DFT results

Calculations on near-interface C_O in an a-Al₂O₃/a-InGaZn₄O₇ stack (within non-crystalline Al₂O₃, 0.3 Å from interface no. 1) with HSE06 (remark: one site in one model; includes a wider rearrangement of the stack; this method missed its lab check) yield a transition level above valence band of amorphous InGaZn4O7 (+4/+2) of 2.03 eV.
Calculations on C_O with added H near the a-HfO₂/a-InGaZn₄O₇ interface (within non-crystalline HfO₂, 0.2 Å from interface no. 1) with HSE06 (remark: one site in one model; one charge is only metastable; the passivant doesn't stay bonded at the defect; includes a wider rearrangement of the stack; its depth differs with its charge; this method missed its lab check) yield a transition level above valence band of amorphous InGaZn4O7 (+1/0) of 4.02 eV.